Calculated properties

With ωB97M-V/C-PCM//B3LYP-D4, we obtain for the aqueous cleavage of the Si-B bond of Si(OH)3-BH3⁻ (a cluster model of boron-doped silicon) by HF (3 more waters included explicitly, 1 mol dm⁻³ etchant, proceeds directly with no adduct) (remark: this method missed its lab check; the change with temperature is unreliable) a log10 of the Eyring rate per bond in s⁻¹ (80 °C, 1 mol/L of etchant) of 0.7.
With LC-ωPBE-D3(BJ)/SMD//B3LYP-D4, we obtain for the Si–N bond-breaking reaction between OH⁻ and a cluster mimicking silicon nitride (Si(NHSiH₃)F₂-NHSiH₃) under aqueous conditions (3 additional explicit H₂O, etchant at 1 mol L⁻¹, associative reaction path) (remark: this method missed its lab check; the change with temperature is unreliable; ωB97M-V's Si-N barriers are far below those from measured etch rates) a log10 of the Eyring rate per bond in s⁻¹ (80 °C, 1 mol/L of etchant) of 3.6.
Calculations on the aqueous cleavage of the Si-O bond of Si((CH2)3NH2)(OH)2-OSiH3 (a cluster model of a low-k film or a silane's monolayer) by F⁻ (3 additional explicit H₂O, etchant at 1 mol L⁻¹, associative reaction path) with LC-ωPBE-D3(BJ)/SMD//B3LYP-D4 (remark: this method missed its lab check; the change with temperature is unreliable) yield a log10 of the Eyring rate per bond in s⁻¹ (80 °C, 1 mol/L of etchant) of -1.5.
With LC-ωPBE-D3(BJ)/SMD//B3LYP-D4, we obtain for the attack of H₂SO₄(aq) that breaks the Si–N bond of Si(OH)₃-NH₂ (a cluster representing silicon nitride) (1 M pre-complexed etchant, +3 explicit H2O, associative route) (remark: this method missed its lab check; the change with temperature is unreliable; ωB97M-V's Si-N barriers are far below those from measured etch rates) a log10 of the Eyring rate per bond in s⁻¹ (80 °C, 1 mol/L of preassociated etchant) of 8.2 and a log10 of the Eyring rate per bond in s⁻¹ (160 °C, 1 mol/L of preassociated etchant) of 9.4.